Simulation summary

Formula  Symmetry  Case  Method  Remark  m_e* [m_e]
AsTaCl8  P2  -  PBE+D3(BJ)  -  1.96
InGaO3  Cm  (001) biaxial strain, ε = +3.6%  DFT (PBEsol)  -  0.17
ordered CdSe0.25Te0.75  P3m1  +2% equibiaxial strain in (0001), other strain components zero  r2SCAN meta-GGA  -  0.09
Zn6S3SeTe2  P3m1  -  DFT (PBE)  doubtful: the gap is so narrow that the bands may be inverted  0.09
AgBiI4  Imma  +1.5% [100]/[001] shear strain  r2SCAN meta-GGA  doubtful  0.40
orthorhombic SiS2  Ibam  (001) biaxial strain, ε = +2.4%  DFT-LDA  -  0.88
YTaO4  P-4m2  -  DFT (PBE)  doubtful  0.67
ordered Mg0.5Zn0.5O  P3m1  -  DFT (PBE)  -  0.28
ZrSn3C4  P-43m  +1.5% uniaxial strain along [001], other dimensions held  DFT (PBEsol)  -  0.39
LaNbO4  Cmmm  -  mBJ  -  1.12
Li2InScO4  P-3m1  -  DFT (PBE)  -  0.41
ordered Sn0.5Ge2.5N4  F-43m  -  GLLB-SC  -  0.16
2H-MoTe2  P63/mmc  -0.75% biaxial strain in the (0001) plane  GLLB-SC  -  0.46
GaB3N3P  Pmm2  under an applied pressure of 8 GPa  GLLB-SC  doubtful  0.57
spinel CdIn2O4  -  (110) biaxial strain, ε = +1.5%  DFT (PBE)  -  0.15
ordered Sn0.5Si0.5O2  C2  -  DFT-LDA  -  0.60